a mean-field microkinetic model on r2SCAN+rVV10//rev-vdW-DF2 (worse than guessing on published processes) run on thermal atomic layer deposition of ruthenium on Ru(101̄1) from (ethylbenzene)(1,3-cyclohexadiene)ruthenium and then HCOOH, doses: 10 Pa for 2 s then 100 Pa for 10 s, with 5 s purges, PhEt: ethylbenzene, chd: 1,3-cyclohexadiene (remark: this model missed its lab check; the model has no sink for the precursor's carbon, so any that stays limits growth; self-limited growth, with solid C favoured) finished: net growth per cycle of ruthenium at a deposition temperature of 400 °C = 0.49 atoms/nm²